{"compound": "H2O-based thermal ALD of rhodium on Rh(100) from the acetylacetonate precursor Rh(C2H4)2(acac)", "system": "doses: 10 Pa for 2 s then 100 Pa for 10 s, with 5 s purges, acac: acetylacetonate", "method": "a mean-field microkinetic model on r2SCAN+rVV10//rev-vdW-DF2 (worse than guessing on published processes)", "remark": "this model missed its lab check; the model has no sink for the precursor's carbon, so any that stays limits growth; saturation is unsure, as dense layers rebuild the surface; no growth of Rh; that may be false, as this functional puts deposition too far uphill", "net growth per cycle (GPC) of Rh at 200 °C [atoms/nm²]": 0.039}